Simulation summary

Calculations on 4H-strontium manganese trioxide in P6_3/mmc with derived from the RPA on the spins' coupling (on r2SCAN+U's orbitals) yield an EFM − E_AFM for the lowest antiparallel configuration (RPA) of 104 meV per magnetic atom.
With derived from the RPA on the spins' coupling (on r2SCAN+U's orbitals), we obtain for VOF in P2/m an EFM − E_AFM for the lowest antiparallel configuration (RPA) of 64 meV per magnetic atom.
With derived from the RPA on the spins' coupling (on r2SCAN+U's orbitals), we obtain for AlCrO3 in R-3 an EFM − E_AFM for the lowest antiparallel configuration (RPA) of 73 meV per magnetic atom.
With derived from the RPA on the spins' coupling (on r2SCAN+U's orbitals), we obtain for P4S13V2 in P-1 (remark: too small to rank the orders) an EFM − E_AFM for the lowest antiparallel configuration (RPA) of 1 meV per magnetic atom.
With derived from the RPA on the spins' coupling (on r2SCAN+U's orbitals), we obtain for MoO4P in P-1 an EFM − E_AFM for the lowest antiparallel configuration (RPA) of 188 meV per magnetic atom.
Calculations on manganous ferrite in P3m1 with derived from the RPA on the spins' coupling (on r2SCAN+U's orbitals) yield an EFM − E_AFM for the lowest antiparallel configuration (RPA) of 299 meV per magnetic atom.
Calculations on dimolybdenum trioxide in Pbcn with derived from the RPA on the spins' coupling (on r2SCAN+U's orbitals) yield an EFM − E_AFM for the lowest antiparallel configuration (RPA) of 233 meV per magnetic atom.
Calculations on Co(H2PO2)Cl·H2O in Pbca with derived from the RPA on the spins' coupling (on r2SCAN+U's orbitals) (remark: too small to rank the orders) yield an EFM − E_AFM for the lowest antiparallel configuration (RPA) of 3 meV per magnetic atom.